Simulation summary

We ran SevenNet-0 (machine-learned potential) on monoclinic InGa<sub>5</sub>Al<sub>2</sub>As<sub>8</sub> (space group C2) (at a pressure of 1.5 GPa) and found that its volume is 24 Å³ per atom.
When Sr2CaCl6 (space group C2/m) is calculated with r²SCAN, the median energy of the optical transitions is 9.879 eV.
We ran MS-PBEl on tetragonal Ti<sub>4</sub>FeRh (space group P4/mmm) (ε = -1.5% along [110], all other strain components zero) and found that its density of states within about 0.2 eV of the Fermi level is 0.760 states/eV per atom, its energy relative to the unstrained cell is 3.824 meV/atom and its uniaxial stress, positive in tension is -4.181 GPa.
We ran rev-vdW-DF2 on trigonal Ge<sub>3</sub>S<sub>2</sub>Te<sub>4</sub> (space group P3m1) (at a pressure of 4 GPa) and found that its volume is 23 Å³ per atom.
We ran HSE on tetragonal MgTaAu<sub>6</sub> (space group P4/mmm) ((100) biaxial strain, ε = +2.4%) and found that its volume is 18 Å³ per atom.
We ran optB88-vdW on D022 vanadium trialuminide and found that its density of states within about 0.2 eV of the Fermi level is 0.241 states/eV per atom and its mean Fermi velocity is 1.963 10⁵ m/s.
When orthorhombic MnFe<sub>3</sub>P<sub>4</sub> (space group Pmm2) is calculated with HSE, the density of states within about 0.2 eV of the Fermi level is 0.372 states/eV per atom.
We ran r²SCAN on Hf2ZrSnO8 (space group I-42m) and found that its volume is 11 Å³ per atom.